First-principles data

hafnium tungsten oxide (HfWO₄) (space group No. 65), -1.5% equibiaxial strain in (001), other strain components zero; PBE; electronic DOS in a window of about ±0.2 eV centered on the Fermi energy 0.738 states/eV per atom; E_strained − E_unstrained 8.917 meV atom⁻¹; mean in-plane stress σ∥ (positive = tensile) -8.075 GPa
Ge2 Ir1 Ni3 Si2 (space group No. 6); r²SCAN; electronic DOS in a window of about ±0.2 eV centered on the Fermi energy 0.268 states/eV per atom
S7 Se1 Sn2 Ti2, 2D sheet, +1.6% uniaxial strain along the shortest lattice vector; PBEsol; electronic DOS in a window of about ±0.2 eV centered on the Fermi energy 0.153 states/eV per atom; 2D uniaxial stress σ (positive in tension) 0.920 N/m
cubic ReO₃ (space group No. 221); PBE+SOC (remark: doubtful); electronic DOS in a window of about ±0.2 eV centered on the Fermi energy 0.224 states/eV per atom
hafnium molybdenum carbide (HfMoC₂) (space group No. 123), lattice fixed to that of HfTiC₂; PBE; electronic DOS in a window of about ±0.2 eV centered on the Fermi energy 0.420 states/eV per atom; mean Fermi speed 6.407 10⁵ m/s
tantalum niobium phosphide (TaNbP₂) (space group No. 123); r²SCAN (remark: doubtful); electronic DOS in a window of about ±0.2 eV centered on the Fermi energy 0.677 states/eV per atom; mean Fermi speed 6.591 10⁵ m/s
cobalt copper carbide (CoCuC₂) (space group No. 38); r²SCAN; electronic DOS in a window of about ±0.2 eV centered on the Fermi energy 0.466 states/eV per atom; mean Fermi speed 2.437 10⁵ m/s; spin polarization around the Fermi energy -23.76 %; max. atomic spin moment ms 1.698 μ_B
RbC8 (space group P6/mmm); PBE; electronic DOS in a window of about ±0.2 eV centered on the Fermi energy 0.239 states/eV per atom
N2 Si1 Zn1 (space group No. 187); PBE+D3(BJ); electronic DOS in a window of about ±0.2 eV centered on the Fermi energy 0.273 states/eV per atom; mean Fermi speed 5.127 10⁵ m/s
β-Nb2N (space group P-31m), -3.6% biaxial strain in the (0001) plane, other dimensions held; WC (remark: doubtful: the k-mesh, or the interpolation on it, may be too coarse); electronic DOS in a window of about ±0.2 eV centered on the Fermi energy 0.340 states/eV per atom
lithium copper arsenide (Li₂CuAs) (space group No. 225), lattice fixed to that of Li₂NaAs; LDA; electronic DOS in a window of about ±0.2 eV centered on the Fermi energy 0.347 states/eV per atom; mean Fermi speed 5.346 10⁵ m/s
C3 Ge1 Si4 (space group No. 160); r2SCAN+rVV10; electronic DOS in a window of about ±0.2 eV centered on the Fermi energy 0.217 states/eV per atom